First-principles data

CaMgMn2O4 (Pc) by HSE06 hybrid DFT => calculated band gap 2.62 eV
monoclinic Os8Ga4Sn3Ge6 (osmium gallium tin germanide) (C2/c, No. 15), temperature: 300 by r2SCAN meta-GGA => c-axis lattice thermal conductivity at 300 K from the Boltzmann transport equation with r2SCAN 0.85 W/(m·K)
rhombohedral Hf-Ti-Nb compound HfTi2Nb4 (R-3m, No. 166), (01-15) surface by r2SCAN meta-GGA => surface energy γ 2.06 J/m^2
La3RuN5 (I4/mcm) by r2SCAN+rVV10 => net magnetic moment μ 0.00 μB per atom
rhombohedral NaBiSe2 (sodium bismuth selenide) (R-3m, No. 166) by G0W0 from r2SCAN (with r2SCAN's spin-orbit coupling added) => calculated minimum direct band gap (G0W0+SOC) 1.40 eV, calculated G0W0+SOC direct–fundamental gap difference 0.14 eV
orthorhombic ZnMo2O4 (zinc molybdenum oxide) (Pnma, No. 62) by r2SCAN+U => formation energy from the elements -1.84 eV atom⁻¹
Y2Re3In (R-3m), gap: HSE06, wavelength: 352, period: 96, width: 29, height: 145 by Meep, on r2SCAN => wire-grid PER at 352 nm 33.6 dB, transmittance of the wire-grid polariser at a wavelength of 352 nm 65 %
hexagonal GaAlTe2 (gallium aluminum telluride) (P6_3mc, No. 186), carriers: electrons by PBEsol, with HSE06's band energies => percentage of n-type resistivity due to acoustic-phonon scattering, rounded to the nearest 5% 25 %, HSE06 electron DOS effective mass 0.77 m₀, valley factor (electrons) 3.3
orthorhombic Ba2VN3 (barium vanadium nitride) (Cmce, No. 64) by r2SCAN meta-GGA => formation energy from the elements -1.30 eV atom⁻¹
trigonal Li-Cu-Be-Al compound LiCuBe6Al (P3m1, No. 156) by phonons alone in r2SCAN, at 300 K => r2SCAN electron mean free path at 300 K, including any spin-orbit correction 12.7 nm, electron-phonon resistivity ρ_e-ph at T = 300 K 15.14 μΩ·cm
monoclinic Hg2Zn3S5 (mercury zinc sulfide) (C2, No. 5) by r2SCANh => net magnetic moment μ 0.00 μB per atom
tetragonal Zn2SnS2Cl4 (P-4m2, No. 115), gap: HSE06, wavelength: 299, thickness: 500 by r2SCAN+rVV10 with independent particles and HSE06's gap, at long wavelengths => n(0) (IPA) 1.99, long-wavelength birefringence in the independent-particle approximation 0.015